Simulation summary

formula	symmetry	case	method	result
Ti3Ta2NbRu6	P-3m1, no. 164	Ta-site Zr (ZrTa), 1/8 substitution	DFT-HSE06	substitution energy -0.76 eV
Sn8Ge2S9Se	P1, no. 1	neutral antisite Ge on the S sublattice (GeS) (site 7 of 9), 40 atoms per supercell, pure elements as reference	PET-OMat-S (machine-learned potential)	energy of formation 1.73 eV
YIrSi3	I4mm, no. 107	Si-site Ga (GaSi) (5-fold site), 1/15 substitution	DFT-r2SCAN	lattice constant a 4.176 Å; c lattice constant 9.836 Å; doped-site bond distance d_avg, averaged over the 5 nearest neighbours 2.577 Å; per-atom volume change ΔV/V_0 0.661 %
(110)-oriented RuIr5 surface	P4/mmm, no. 123	3.8 Å slab	r²SCAN+SOC	vacuum work function 5.57 eV
(100)-oriented Ga2Sn2Bi surface	P4/mbm, no. 127	4.3 Å slab	DFT-HSE06	vacuum work function 4.29 eV
FeCo2Ga	Fm-3m	Cu substituting for Fe, 1 in 8	DFT-PBEsol	substitution energy 0.86 eV
normal spinel MgAl2O4	-	-	GW (G₀W₀@r²SCAN)	calculated width of the largest electronic gap close to E_F 8.127 eV; calculated energy separation between the highest filled and lowest empty states 8.127 eV
Pd5Sn	R32	Li substituting for Pd (next to 10 Pd and 2 Sn), 1 in 20	DFT-PBEsol	substitution energy -0.64 eV
MgZnS2	P-4m2, no. 115	Mg-site In (InMg), 1/8 substitution	DFT-r2SCAN	calculated width of the largest electronic gap close to E_F 2.456 eV; calculated energy separation between the highest filled and lowest empty states 0.000 eV
UReB3	P6_3/mmc, no. 194	U-site Sc (ScU), 1/12 substitution	DFT-r2SCAN	lattice constant a 5.057 Å; c lattice constant 5.087 Å; doped-site bond distance d_avg, averaged over the 12 nearest neighbours 2.637 Å; per-atom volume change ΔV/V_0 -0.371 %
Gd2Ti2O7	Fd-3m	P substituting for O (next to 4 Gd), 1 in 28	DFT-PBEsol	total spin moment per cell 57 Bohr magnetons; maximum site-projected spin moment 6.853 Bohr magnetons
SnGe14Si	R3m, no. 160	neutral Ge vacancy (VGe) (site 9 of 14), 48 atoms/cell	DFT-r2SCAN	maximum site-projected spin moment 0.000 Bohr magnetons